Within rev-vdW-DF2//r2SCAN+rVV10, the reaction Mo(CO)6 → MoC6O6(NH2)* (in which the surface's Si-N bond parts, with what it took from the surface in brackets) at a full inhibitor layer of 2,2,6,6-tetramethyl-3,5-heptanedione (enol) (bound by Hthd + NH2* → C11H19O2* + NH3; 1.7 per nm²), less one molecule per cell, on a-Si3N4 with 4.3 NH2/nm² and 4.3 NH/nm² (1.16 nm² cell) (remark: not checked against measurements; its edge-sharing tetrahedra may be unusually reactive; one patch of a glass that a learned potential made; the reference layer relaxed to a lower form; the slab has a lower form) is found to have an E_TS relative to the separated reactants of 0.97 eV, a transition-state energy relative to the adsorbed state of 1.49 eV, a ΔE_TS = E_TS(with inhibitor) − E_TS(without inhibitor), best site on each surface of -0.06 eV and a reaction energy from the separated reactants to the adsorbed products of -0.36 eV. Within rev-vdW-DF2//r2SCAN+rVV10, the reaction O-H* + RuO4 → O-RuO3(OH)* at a full inhibitor layer of butylphosphonic acid (bound by BuPO3H2 + OH* → PC4H10O3* + H2O; 3.4 per nm²), less one molecule per cell, on amorphous SiO2 with 4.1 OH/nm² (1.45 nm² cell) (remark: not checked against measurements; an unconfirmed saddle; one patch of a glass that a learned potential made; the slab has a lower form) is found to have an E_TS relative to the separated reactants of 0.94 eV, a transition-state energy relative to the adsorbed state of 1.39 eV and a ΔE_TS = E_TS(with inhibitor) − E_TS(without inhibitor), best site on each surface of 0.23 eV. The reaction Ru(EtCp)2 → Ru(EtCp)* + EtCp* (Ru(EtCp)2 = bis(ethylcyclopentadienyl)ruthenium) at a full inhibitor layer of hexanethiol (bound by HexSH → C6H13S* + ½ H2; 6.1 per nm²), less one molecule per cell, on clean Cu(111) (1.48 nm² cell) was studied in r2SCAN+rVV10 (remark: not checked against measurements; from a constrained structure, not a true saddle; the inhibitors move aside, over an unknown barrier), where its E_TS relative to the separated reactants equals 5.53 eV, its transition-state energy relative to the adsorbed state equals 6.20 eV and its ΔE_TS = E_TS(with inhibitor) − E_TS(without inhibitor), best site on each surface equals 5.66 eV. The reaction Mo(PhEt)2 → C16H19Mo* + H* (by C-H scission, on the surface's metal atoms; Mo(PhEt)2 = bis(ethylbenzene)molybdenum) at a full inhibitor layer of trimethoxy(propyl)silane (bound by Si(nPr)(OMe)3 → SiC5H13O2* + CH3O*; 1.7 per nm²) on clean TiN (100) facet (1.78 nm² cell) was studied in rev-vdW-DF2//r2SCAN+rVV10 (remark: not checked against measurements; an unconfirmed saddle), where its E_TS relative to the separated reactants equals 1.72 eV, its transition-state energy relative to the adsorbed state equals 2.20 eV and its ΔE_TS = E_TS(with inhibitor) − E_TS(without inhibitor), best site on each surface equals 1.53 eV. The reaction O-H* + HfCp2Me2 → O-Hf(C5H5)Me2* + CpH (HfCp2Me2 = bis(cyclopentadienyl)dimethylhafnium) at a full inhibitor layer of (dimethylamino)trimethylsilane (bound by SiMe3(NMe2) + H* → SiC3H9* + C2H7N; 2.5 per nm²) on amorphous HfO2 with 6.7 OH/nm² (1.19 nm² cell) was studied in r2SCAN+rVV10 (remark: not checked against measurements; from a constrained structure, not a true saddle; one patch of a glass that a learned potential made), where its E_TS relative to the separated reactants equals 1.72 eV, its transition-state energy relative to the adsorbed state equals 2.48 eV and its ΔE_TS = E_TS(with inhibitor) − E_TS(without inhibitor), best site on each surface equals 1.75 eV. Within r2SCAN+rVV10, the reaction O-H* + MoO2Cl2 → O-MoO2Cl* + HCl at a full inhibitor layer of aniline (bound by aniline + OH* → C6H6N* + H2O; 2.7 per nm²), less one molecule per cell, on amorphous TiO2 with 4.1 OH/nm² (1.46 nm² cell) (remark: not checked against measurements; one patch of a glass that a learned potential made) is found to have an E_TS relative to the separated reactants of -0.46 eV, a transition-state energy relative to the adsorbed state of 0.99 eV, a ΔE_TS = E_TS(with inhibitor) − E_TS(without inhibitor), best site on each surface of 0.40 eV, a reaction energy from the separated reactants to the adsorbed products of -1.00 eV and an E(separated products) − E(separated reactants) of -0.52 eV. Within r2SCAN+rVV10, the reaction WF6 → WF5* + F* at a full inhibitor layer of bis(dimethylamino)dimethylsilane (bound by SiMe2(NMe2)2 + H* → SiC4H12N* + C2H7N; 1.8 per nm²), less one molecule per cell, on amorphous Al2O3 with 7.2 OH per nm² (1.11 nm² cell) (remark: not checked against measurements; one patch of a glass that a learned potential made; other bonds change too; the slab has a lower form; the top may be a constrained point on the way into the layer) is found to have an E_TS relative to the separated reactants of -0.30 eV and a ΔE_TS = E_TS(with inhibitor) − E_TS(without inhibitor), best site on each surface of 1.16 eV. The reaction [CH3S]* + HfCp(NMe2)3 → NMe2* + [CH3S]Hf(C5H5)(NMe2)2 (HfCp(NMe2)3 = (cyclopentadienyl)tris(dimethylamido)hafnium) at a full inhibitor layer of methanethiol (bound by MeSH → CH3S* + ½ H2; 6.3 per nm²) on bare Ru(0001) (1.57 nm² cell) was studied in optB88-vdW//r2SCAN+rVV10 (remark: not checked against measurements; from a constrained structure, not a true saddle), where its E_TS relative to the separated reactants equals 2.58 eV and its transition-state energy relative to the adsorbed state equals 3.41 eV. Within RPBE//r2SCAN+rVV10, the reaction Ru(tmm)(CO)3 → C7H5O3Ru* + H* (by C-H scission; Ru(tmm)(CO)3 = tricarbonyl(trimethylenemethane)ruthenium) on disordered RuO2 layer on Ru(0001), with 3.8 OH per nm² (a model of ruthenium's native oxide) (1.57 nm² cell) (remark: r2SCAN+rVV10 missed its lab check on barriers; its electronic state is in doubt; one patch of a glass that a learned potential made) is found to have an E_TS relative to the separated reactants of 2.33 eV. Within PBE0-D3(BJ) on r2SCAN+rVV10 geometries, the reaction Si-N + HBr → Si-Br + H-N of one molecule with one Si-N bond in hydrogenated amorphous silicon carbonitride (SiCN:H) with 39% H (modelled as Si36N22C28H54) (mean over 3 typical bonds) (remark: barely checked against measurements; the glass is a bond-switching model; probably about 0.2 eV too low, to judge by coupled cluster on molecules; many such bonds gave no path) is found to have a transition state energy E_TS (referenced to the free gas and pristine glass) of 0.43 eV. The reaction Si-O + HF → Si-F + H-O of one molecule with one Si-O bond in amorphous Si40O70 cell representing SiOₓ at x = 1.75 (mean over 3 typical bonds) was studied in r2SCAN+rVV10 (remark: barely checked against measurements; the glass is a bond-switching model; probably about 0.2 eV too low, to judge by coupled cluster on molecules; at some sites the attacked bond doesn't fully break; at some sites a higher saddle may lie on the way), where its transition state energy E_TS (referenced to the free gas and pristine glass) equals 0.99 eV and its barrier to reaction from the molecule's energetically most favourable state beside the bond equals 1.46 eV. Within r2SCAN+rVV10, the reaction Si-H* + MoCl5 → Si-MoCl4* + HCl at a full inhibitor layer of butylphosphonic acid (bound by BuPO3H2 + H* → PC4H10O3* + H2; 5.1 per nm²) on dimerized Si(100)-(2×1) surface saturated with one H atom per dimer atom (1.18 nm² cell) (remark: not checked against measurements; a surface atom is drawn up, over an unknown barrier; from a constrained structure, not a true saddle; its electronic state is in doubt; other bonds change too) is found to have an E_TS relative to the separated reactants of 3.41 eV, a transition-state energy relative to the adsorbed state of 4.05 eV and a ΔE_TS = E_TS(with inhibitor) − E_TS(without inhibitor), best site on each surface of 3.39 eV. Within optB88-vdW//r2SCAN+rVV10, the reaction Hf(NMe2)4 → C8H23HfN4* + H* (by C-H scission; Hf(NMe2)4 = tetrakis(dimethylamido)hafnium) at a full inhibitor layer of N,N-dimethylaniline (bound by PhNMe2 → C8H10N* + ½ H2; 2.0 per nm²) on clean W(110) (1.48 nm² cell) (remark: not checked against measurements) is found to have an E_TS relative to the separated reactants of 0.45 eV, a transition-state energy relative to the adsorbed state of 1.50 eV, a ΔE_TS = E_TS(with inhibitor) − E_TS(without inhibitor), best site on each surface of 3.37 eV and a reaction energy from the separated reactants to the adsorbed products of -0.32 eV. The reaction C2H5S* + H2 → EtSH + H* at a full inhibitor layer of ethanethiol (bound by EtSH → C2H5S* + ½ H2; 5.9 per nm²) on clean Mo(110) (1.54 nm² cell) was studied in optB88-vdW//r2SCAN+rVV10 (remark: r2SCAN+rVV10 missed its lab check on layers' densities and losses; a higher saddle may lie on the way; an unconfirmed saddle), where its E_TS relative to the separated reactants equals 0.87 eV and its largest step barrier relative to a minimum on the path equals 1.51 eV. Within optB88-vdW//r2SCAN+rVV10, the reaction O-H* + MoCl5 → O-MoCl4* + HCl on amorphous Si2N2O functionalized with NH2 at 1.7/nm², OH at 3.4/nm² and NH at 3.4/nm² (1.18 nm² cell) (remark: r2SCAN+rVV10 missed its lab check on barriers; its edge-sharing tetrahedra may be unusually reactive; one patch of a glass that a learned potential made; the products lie above the transition state; the saddle may be that of another motion; the slab has a lower form) is found to have an E_TS relative to the separated reactants of -0.94 eV and a largest step barrier relative to a minimum on the path of 1.12 eV. The reaction Si-H + H2O → Si-OH + H2 of one molecule with one Si-H bond in silicon-rich hydrogenated amorphous silicon nitride (SiN:H) with 13% H (modelled as Si52N56H16) (mean over 3 typical bonds) was studied in PBE0-D3(BJ) on r2SCAN+rVV10 geometries (remark: barely checked against measurements; the glass is a bond-switching model; probably about 0.2 eV too low, to judge by coupled cluster on molecules), where its transition state energy E_TS (referenced to the free gas and pristine glass) equals 1.41 eV and its barrier to reaction from the molecule's energetically most favourable state beside the bond equals 1.86 eV.